When a surface O atom (bonded to 2 Si, and to Al of the adsorbate; 0.6 Å below the adsorbate-free surface's top heavy atom) beside intact adsorbed AlMe2Cl on amorphous SiO₂ after drying, with 1.4 free OH/nm² and exposed, strained Si centers (surface coverage 0.69 nm⁻²) is calculated with HSE06 ΔSCF on r²SCAN+rVV10 geometries (remark: its lab check passed, but had no case like this; one small patch, and a learned potential made the glass; the surface is metastable, as it has a lower form; at best metastable, as a reacted form is lower), the core-level O 1s binding energy (from the vacuum level of the adsorbate-free surface, calibrated to one measured line) is 537.87 eV and the core-level O 1s binding-energy shift (relative to the substrate's own line) is -0.29 eV.